Simulation summary

PdTe2Br6 in #2 by HSE06+D3(BJ) → calculated band gap 1.67 eV
TiWInC in #186 by DFT-PBEsol → calculated band gap 0.00 eV